Within r²SCAN+rVV10, the polar o-phase of ZrO2 (Pca2₁) (coherent with the (111) plane of the polar phase at +3% biaxial strain, in its own most stable orientation) is found to have a volume per cation site of 35.05 Å³ and a mean in-plane stress (positive if tensile) of 8.2 GPa. (Ca, Ti)-codoped w-Al0.67Sc0.33N with Ca on 2.08% and Ti on 2.08% of cation sites (σ = 0, single SQS configuration, Al30Sc16TiCaN48) was studied in r²SCAN+rVV10, where its volume per cation site equals 23.30 Å³, its c/a ratio equals 1.521 and its mean internal parameter u equals 0.3971. wz-Al0.75Sc0.25N with a cation-site Gd concentration of 16.7% (zero stress, single Al28Sc12Gd8N48 SQS, lowest-energy unconstrained switching path found, 48 f.u. reversed) was studied in r²SCAN+rVV10 (remark: 4f levels left out), where its volume per cation site (at the transition state) equals 25.08 Å³, its c/a ratio (at the transition state) equals 1.500 and its calculated band gap (at the transition state) equals 2.89 eV. Within r²SCAN+rVV10, antipolar orthorhombic (Pbca) ZrO2 with Y on 6.25% of the cation sites and compensating vacancies on 1.56% of the O sites (clamped to the polar phase's (001) plane at -2% biaxial strain, in its own lowest orientation, one quasi-random Zr30Y2O63 cell) is found to have a volume per cation site of 34.00 Å³ and a mean in-plane stress (positive if tensile) of -0.1 GPa. Within r²SCAN+rVV10, V- and N-doped o-HfO2 (Pca2₁), V on 6.25% of cation sites and N on 3.12% of anion sites (zero external stress, single Hf30V2O62N2 SQS cell, concerted ferroelectric switching via tetragonal geometry) is found to have a volume per cation site (at the transition state) of 33.30 Å³ and a calculated band gap (at the transition state) of 2.33 eV. wz-AlN with a cation-site In concentration of 25% (stress-free, single Al36In12N48 special quasirandom structure, collective polarization reversal through the hexagonal-BN-like intermediate) was studied in r²SCAN+rVV10, where its volume per cation site (at the transition state) equals 21.95 Å³, its c/a ratio (at the transition state) equals 1.301 and its calculated band gap (at the transition state) equals 2.26 eV. Within r²SCAN+rVV10, polar orthorhombic (Pca21) HfO2 with Sr on 3.12% of the cation sites and compensating vacancies on 1.56% of the O sites ((001) film at 0% biaxial strain, one quasi-random Hf31SrO63 cell, lowest unconstrained path found for polarization reversal in 32 formula units) is found to have a volume per cation site (at the transition state) of 33.38 Å³ and a calculated band gap (at the transition state) of 4.24 eV. Within r²SCAN+rVV10, Gd- and F-doped o-ZrO2 (Pca2₁), Gd on 3.12% of cation sites and F on 1.56% of anion sites (σ = 0, single SQS configuration, Zr31GdO63F) is found to have a volume per cation site of 34.15 Å³ and a mean polar displacement of the anions from their fluorite sites of 0.287 Å. tetragonal P42/nmc Hf0.5Zr0.5O2 with Ti substituting 18.8% of the cations (σ = 0, single SQS configuration, Hf13Zr13Ti6O64) was studied in r²SCAN+rVV10 (remark: the tetragonal cell is distorted, and is tetragonal only on average), where its volume per cation site equals 33.14 Å³. Within r²SCAN+rVV10, AlN, layered hexagonal, buckling suppressed by constraint, Yb dopant on 33.3% of cation sites (σ = 0, single SQS configuration, Al32Yb16N48) is found to have a volume per cation site of 23.62 Å³ and a c/a ratio of 1.283. wz-Al0.75Sc0.25N with a cation-site In concentration of 16.7% (σ = 0, single SQS configuration, Al28Sc12In8N48) was studied in r²SCAN+rVV10, where its volume per cation site equals 24.03 Å³, its c/a ratio equals 1.570 and its mean internal parameter u equals 0.3875. Within r²SCAN+rVV10, polar orthorhombic (Pca21) ZrO2 with Gd on 12.5% of the cation sites, Ti on 6.25% of the cation sites and compensating vacancies on 3.12% of the O sites (stress-free, one quasi-random Zr26Gd4Ti2O62 cell, uniform polarization reversal with oxygen crossing the cation planes, through Pbcm) (remark: the polar phase is strongly distorted; 4f levels left out) is found to have a volume per cation site (at the transition state) of 34.27 Å³ and a calculated band gap (at the transition state) of 3.40 eV.